DFT results

[GGA-PBEsol] B20 NiSi (P213), (001) surface, 8.9 Å film: surface energy = 1.08 J/m2
[BLYP] SrAuSi3 (I4mm), (100) surface, 4.4 Å film (remark: doubtful: it includes the strain energy of another functional's geometry): surface energy = 0.27 J/m2
[SCAN] Rh (Fm-3m), (111) surface, 8.7 Å film (remark: doubtful: it includes the strain energy of another functional's geometry): surface energy = 2.21 J/m2
[r²SCAN] CaC2 (calcium carbide) (I4/mmm, No. 139), (001) surface plane, 15.8 Å film: surface energy = 0.71 J/m2
[SevenNet-0 (machine-learned potential)] LiScTe2 (R3m), (11-20) surface, 9.2 Å film: surface energy = 0.03 J/m2
[GGA-PBE] GeO2 (001) (C2/m, No. 12), 19.2 Å film: surface energy = 0.33 J/m2
[MACE-MPA-0 (machine-learned potential)] La2Pd2Cd intermetallic (P4/mbm, No. 127), (101) surface plane, 5.3 Å film: surface energy = 0.88 J/m2
[GGA-PBE] Fe3Ge (iron germanide) (Pm-3m, No. 221), (111) surface plane, 6.2 Å film (remark: doubtful: it includes the strain energy of another functional's geometry): surface energy = 1.50 J/m2
[GGA-PBE] Na2LiGaAs2 (sodium lithium gallium arsenide) (Cmce, No. 64), (110) surface plane, 13.9 Å film: surface energy = 0.50 J/m2
[GGA-PBEsol] NbSi3C4 (11-20) (P3m1, No. 156), 4.7 Å film: surface energy = 2.39 J/m2
[LDA] BeZrB (P-6m2), (11-20) surface, 5.1 Å film (remark: doubtful: it includes the strain energy of another functional's geometry): surface energy = 3.29 J/m2
[optB86b-vdW] FePdSi2 (iron palladium silicide) (P21, No. 4), (001) surface plane, 9.3 Å film (remark: doubtful: it includes the strain energy of another functional's geometry): surface energy = 1.92 J/m2